## Ge$_{2}$PbSi$_{5}$ [I$\bar{4}$2m]
r²SCAN50 results
calculated lowest direct bandgap: 2.755 eV

## ordered SnSe$_{0.5}$Te$_{0.5}$ [R$\bar{3}$m], keeping the Pb$_{2}$SeTe lattice
DFT-HSE06 results
calculated lowest direct bandgap: 0.280 eV

## Ba$_{3}$CaO$_{9}$Ta$_{2}$ [P$\bar{3}$m1]
DFT-HSE06 results
calculated lowest direct bandgap: 5.054 eV

## Li$_{2}$NbO$_{6}$Sb [R$\bar{3}$]
r²SCANh results
calculated lowest direct bandgap: 4.842 eV

## wurtzite CdSe [P6$_{3}$mc], under uniaxial strain of +2% in the [1$\bar{1}$00] direction, other dimensions fixed
M05-2X results
calculated lowest direct bandgap: 3.759 eV
measured: unstrained CdSe (P63mc): band gap 1.8 eV (295 K)

## Ga$_{2}$InP$_{3}$ [P3m1]
DFT-HSE06 results
calculated lowest direct bandgap: 1.871 eV

## ordered Cu$_{2}$ZnSnSe$_{3.5}$S$_{0.5}$ [P1]
DFT-HSE06 results
calculated lowest direct bandgap: 0.760 eV

## Si$_{5}$Sn [I$\bar{4}$m2], pressurized to 1.5 GPa
DFT-HSE06 results
calculated lowest direct bandgap: 0.922 eV